First-principles data

amorphous InGaZnO4 of low density (4.75 g/cm³), In atom (bonded to 5 O; 2.72 Å from the defect) at interstitial H (charge -1; as a hydroxyl; nearest metals Zn at 2.3 Å, In at 2.6 Å, In at 2.7 Å, In at 2.8 Å and Ga at 2.9 Å); LAK on r²SCAN geometries (remark: such values missed their lab check, which had only other elements; a learned potential made the glass; metals trap two of the electrons, and in HSE06 such forms are almost never as stable as charge +1; includes a lasting rearrangement of the glass); quadrupole coupling C_Q of ¹¹⁵In -179 MHz